Compound	Symmetry	Theory	Total magnetic moment per atom [Bohr magnetons per atom]
Bi3ScS6	R-3	r²SCAN+rVV10	0.00
BeCdSn2P4	I-4	r²SCAN	0.00
Rb2TeO3	C2/m	HSE06	0.00
Cu2HgSiSeS3	Cm	r²SCAN	0.00
TiVO3	R3c	r²SCAN+U	0.00
AgAlO2	Pna21	HSE06	0.00
MgCd2Te3	Cc	HSEsol	0.00
InBr2	Pnna	r²SCANh	0.00
CrCoSi2	P21	r²SCAN	0.20
Ba2PtZn	R3m	optB86b-vdW	0.00
SrMg2Al2N4	Cm	r²SCANh	0.00
Ta5S2	I4/mmm	rev-vdW-DF2	0.00
ilmenite NaBiO3	R-3	HSE06+D3	0.00
thenardite-type Ag2SO4	-	r²SCANh	0.00
Sr2BeO3	Cmce	r²SCAN	0.00
Ca2Ru5Ga9	I4/mmm	r²SCAN	0.00
La2Ni4CuSb3	P-4m2	r²SCAN	0.00
LiTh2S3	P-3m1	r²SCAN	0.00
LuGaBr	P-3m1	r²SCAN	0.00
CsAg2NbSe4	Ama2	r²SCAN+rVV10	0.00
AgMg2GaS4	I-42m	r²SCANh	0.00
CaCu4Al8	I4/mmm	r²SCAN	0.00
Cu2CdSiSe2S2	C2	HSE06	0.00
TlGaSe3	P21/c	r²SCAN+rVV10	0.00